Calculated properties

## SrMg2Ir in Cmcm
r²SCAN results
CIE 1976 lightness: 78
a* coordinate in CIELAB color space: 2
b*: 1
chroma C*: 2

## Ca-Au-Zn compound CaAu2Zn5 in #71
r²SCAN results
CIE 1976 lightness: 89
a* coordinate in CIELAB color space: -1
b*: 0.00
chroma C*: 1

## Ti-Rh-Ga compound TiRhGa in #194
r²SCAN results
CIE 1976 lightness: 80
a* coordinate in CIELAB color space: -1
b*: 3
chroma C*: 3

## HfCu2 in P6/mmm
r²SCAN results
CIE 1976 lightness: 83
a* coordinate in CIELAB color space: -1
b*: 11
chroma C*: 11

## La-Cu-In compound La3Cu9In2 in #71
r²SCAN results
CIE 1976 lightness: 81
a* coordinate in CIELAB color space: 0.00
b*: 6
chroma C*: 6

## Zr-Zn compound Zr2Zn3 in #127
r²SCAN results
CIE 1976 lightness: 82
a* coordinate in CIELAB color space: -5
b*: 9
chroma C*: 10

## ZrTi2C2 in R-3m
r²SCAN results
CIE 1976 lightness: 72
a* coordinate in CIELAB color space: 0.00
b*: 1
chroma C*: 1

## W-Ir-Pt compound WIr2Pt4 in #12
r²SCAN results
CIE 1976 lightness: 85
a* coordinate in CIELAB color space: 1
b*: 0.00
chroma C*: 1

## Ba-Au-In compound Ba3Au4In4 in #217
r²SCAN results
CIE 1976 lightness: 78
a* coordinate in CIELAB color space: -6
b*: -3
chroma C*: 7

## Ba-Au-Zn compound BaAu9Zn3 in #12
r²SCAN results
CIE 1976 lightness: 88
a* coordinate in CIELAB color space: -2
b*: 8
chroma C*: 8

## In-Ga compound In7Ga4 in #187
r²SCAN results
CIE 1976 lightness: 94
a* coordinate in CIELAB color space: 0.00
b*: 1
chroma C*: 1

## Ta-W-Rh compound Ta6W5Rh in #71
r²SCAN results
CIE 1976 lightness: 80
a* coordinate in CIELAB color space: 1
b*: 5
chroma C*: 5